ZrSc7Bi4 [I-42m] was studied in SOGGA, where its calculated Eg equals 0.00 eV.
Li2SiSe3 [Imm2] was studied in AM05, where its calculated Eg equals 0.92 eV.
TlMgZnBO3Br2 [R3] was studied in PBE0, where its calculated Eg equals 5.11 eV.
Within r²SCAN+SOC, M'-type LuTaO4 (+2.4% equibiaxial strain in (100), other strain components zero) is found to have a calculated Eg of 4.65 eV.